Compound, Space group, Case, Method, Remark, Result
NaBS2, R-3c, "As dopant on a S site (As_S) (2-fold site), 1 in 24", r²SCAN+D3(BJ), -, computed widest gap near the Fermi level 1.982 eV; computed gap between filled and empty levels 0.625 eV
Sr4SnP, P4/mmm, "(101) surface, 8.7 Å film", HSE06, -, density of states within about 0.2 eV of the Fermi level 0.414 states/eV per atom
Mo2Co5Rh, Amm2, -, HISS, -, density of states within about 0.4 eV of the Fermi level 0.385 states/eV per atom; spin polarisation near the Fermi level 3.30 %; largest spin moment on one atom 1.995 μB
Ba5Au2Ga, Fmmm, "Cu substituting for Au, 1 in 8", BEEF-vdW, doubtful: it includes the strain energy of another functional's geometry, substitution energy 1.43 eV
AgRh5Se8, I-4m2, "neutral missing Rh atom (v_Rh) (6-fold site), 28-atom cell, from the pure elements", r²SCAN+SOC, -, formation energy 2.18 eV
Cs2PoAt6, Fm-3m, "(111) surface plane, 6.9 Å film", PET-MAD-S 1.6 (machine-learned potential), -, surface energy 0.08 J/m²
Ca2CoTeO6, P2_1/c, "(010) surface plane, 5.6 Å film", PBEsol, -, largest spin moment on one atom 0.729 μB
CaLaPdCu, F-43m, "neutral missing Ca atom (v_Ca), 32-atom cell, from the pure elements", r2SCAN, doubtful, formation energy 1.84 eV